* Pt3S2 in Pnnm, #58: DFT-PBEsol formation energy -0.37 eV/atom